At the PET-MAD-S 1.6 (machine-learned potential) level, the (110) surface plane of ordered Ga₀.₅Al₀.₅N (P4/mmm) (4.1 Å thin film) shows a surface formation energy of 1.27 J m⁻².
At the MACE-MPA-0+D3(BJ) (machine-learned potential) level, an ultrathin sheet of Bi₄InSbTe₉ (Cm) (2L) shows a cleaving energy of 0.48 J m⁻².
According to MACE-MPA-0 (machine-learned potential), TiGeAs₂O (P2₁) (remark: doubtful: it relaxed to a cell whose proportions differ from the given one's by over 8%) has a ΔHf of -0.78 eV atom⁻¹.
At the rev-vdW-DF2 level, neutral Se_S in Li₃PS₂Se₂ (Fmm2) (simulation box of 32 atoms) shows a theoretical largest energy gap near the Fermi level of 2.077 eV and a theoretical energy gap between occupied and unoccupied states of 2.077 eV.
At the PBE level, the (110) surface of InN (F-43m) (10.6 Å film) (remark: doubtful: it includes the strain energy of another functional's geometry) shows a surface formation energy of 1.29 J m⁻².
According to PBE+D3(BJ), ordered In₀.₅Ga₀.₅S₀.₅Se₀.₅ (Cm) has a mean atomic volume of 25.3 Å³ per atom.
According to r2SCAN+D3(BJ), Cl_S (next to 1 Mo and 2 Ta) in ordered TaW₀.₅Mo₀.₅S₄ (Pmm2) (x_Cl = 12.5%) has a density of electronic states g(E) within roughly 0.4 eV on either side of the Fermi level of 0.215 states/eV per atom.
According to HSE06@PBE, orthorhombic SiS₂ has a theoretical band-gap energy of 3.65 eV.